Computed values

Task: estimate the DFT-r2SCAN result for W occupying Al sites at a symmetric tilt boundary in CsCl-type NiAl (Σ = 5, boundary plane (310), tilt axis [001]) (1.29 solute atoms per nm²) (remark: not checked against measurements).
Answer: lowest segregation energy relative to the same kind of site in bulk NiAl (negative if bound) -0.41 eV